r2SCAN with HSE06 band edges gives a P self-interstitial (P_i) in cubic ordered In0.75Ga0.25P [#215] (defect formation energy minimized over growth conditions) a formation energy in the +3 charge state with the Fermi level at the valence band maximum of 1.99 eV, a formation energy in the +2 charge state with the Fermi level at the valence band maximum of 2.25 eV, a formation energy in the +1 charge state with the Fermi level at the valence band maximum of 1.79 eV, a formation energy in the 0 charge state with the Fermi level at the valence band maximum of 2.81 eV and a formation energy in the -1 charge state with the Fermi level at the valence band maximum of 4.16 eV.